DFT results

the reaction NiCp(NO)* → Ni(NO)* + (Cp)* on Al/Ni-terminated NiAl(110) precovered with 6.4 CH3 per nm² (in-plane cell area 0.94 nm²) was studied in r²SCAN+rVV10//rev-vdW-DF2 (remark: the same calculation in rev-vdW-DF2 missed its lab check on clean surfaces' barriers; a lower path may have been missed; only an estimate, as no saddle converged), where its transition-state energy relative to the adsorbed reactant equals 2.74 eV and its transition-state energy relative to the gas-phase reactant equals 0.81 eV.
Within optB88-vdW//rev-vdW-DF2, NiCl2* → NiCl* + Cl* over Ni-terminated δ-Ni2Si(100) (axes b < a < c) in the presence of 11.5 H per nm² (in-plane cell area 1.05 nm²) (remark: the same calculation in rev-vdW-DF2 missed its lab check on clean surfaces' barriers) is found to have a transition-state energy relative to the adsorbed reactant of 0.31 eV, a transition-state energy relative to the gas-phase reactant of -2.24 eV and a ΔΔE_TS (covered − clean, each vs. gas phase) of 1.30 eV.
the elementary step CH2C(CH2)NH2* → CH2C(CH2)NH* + H* on the Al/Cu-terminated η2-CuAl(001) surface, with cell axes ordered b < c < a was studied in r²SCAN+rVV10//rev-vdW-DF2 (remark: the same calculation in rev-vdW-DF2 missed its lab check), where its transition-state energy relative to the adsorbed reactant equals 1.14 eV.
Within RPBE//rev-vdW-DF2, Mo(CH2CHCHCH2)3* → Mo(CH2CHCHCH2)2(CH2CHCCH2)* + H* on Mo(110) (remark: the barrier may be far too high, as the path may not begin at the reactant's lowest pose) is found to have a transition-state energy relative to the adsorbed reactant of 1.00 eV.
Within optB88-vdW//rev-vdW-DF2, the reaction AlH(CH3)2* → AlH(CH3)* + CH3* on Al-terminated RuAl(100) precovered with 1.9 tmm per nm² (1.07 nm² cell, tmm: trimethylenemethane) (remark: the same calculation in rev-vdW-DF2 missed its lab check on clean surfaces' barriers) is found to have a transition-state energy relative to the adsorbed reactant of 1.04 eV, a reverse activation energy relative to the separately adsorbed products of 0.65 eV, a transition-state energy relative to the gas-phase reactant of -0.96 eV and a ΔΔE_TS (covered − clean, each vs. gas phase) of 0.36 eV.
Within r²SCAN+rVV10//rev-vdW-DF2, H2(ads) → 2 H(ads) on Cp-covered Ir(211) (2.2 Cp nm⁻²) (in-plane cell area 1.82 nm²) (remark: the same calculation in rev-vdW-DF2 missed its lab check on clean surfaces' barriers; it may split as it lands; the saddle is mainly another motion than the bond's breaking) is found to have a transition-state energy relative to the adsorbed reactant of 0.06 eV.
the dissociation of adsorbed SiH3N(CH3)2 into adsorbed N(CH3)2 and SiH3 on the Co/Si-terminated CoSi(100) surface bearing 3.4 CO per nm² (in-plane cell area 1.17 nm²) was studied in r²SCAN+rVV10//rev-vdW-DF2 (remark: the same calculation in rev-vdW-DF2 missed its lab check on clean surfaces' barriers; an adsorbed state may be short-lived; it may split as it lands; the energy of spin polarization is rev-vdW-DF2's; only an estimate, as no saddle converged; the slab's lower magnetic state isn't used), where its transition-state energy relative to the adsorbed reactant equals 1.31 eV.
Cp-to-CHCHCHCHCH conversion on Rh(100) (both species adsorbed) was studied in r²SCAN+rVV10//rev-vdW-DF2 (remark: the same calculation in rev-vdW-DF2 missed its lab check), where its transition-state energy relative to the adsorbed reactant equals 1.01 eV.
Within RPBE//rev-vdW-DF2, the reaction MoOCl4* → MoOCl3* + Cl* on Si-terminated Mo3Si(110) precovered with 5.2 I per nm² (1.35 nm² cell) (remark: only an estimate, as no saddle converged) is found to have a transition-state energy relative to the adsorbed reactant of 0.35 eV.
the Si2H6* → SiH3SiH2* + H* step on a RhSi(011) surface (MnP type, b < a < c) terminated by Si and precovered with 12.6 Si atoms per nm² (in-plane cell area 1.58 nm²) was studied in RPBE//rev-vdW-DF2 (remark: the search may have missed a lower arrangement of the layer; the reactant is unbound in this method, so this means little), where its transition-state energy relative to the adsorbed reactant equals 0.38 eV.
SiHCH3_ads → CH3_ads + SiH_ads on ScSi(010) (Sc/Si-term., c < a < b) was studied in rev-vdW-DF2 (remark: this method missed its lab check), where its transition-state energy relative to the adsorbed reactant equals 0.55 eV.
Within r²SCAN+rVV10//rev-vdW-DF2, Al(CH3)2Cl* decomposition to Al(CH3)2* + Cl* over Al/Rh-terminated RhAl(110) with 15.8 atoms/nm² of predeposited rhodium (in-plane cell area 1.01 nm²) (remark: the same calculation in rev-vdW-DF2 missed its lab check on clean surfaces' barriers; an adsorbed state may be short-lived; it may split as it lands) is found to have a transition-state energy relative to the adsorbed reactant of 0.25 eV.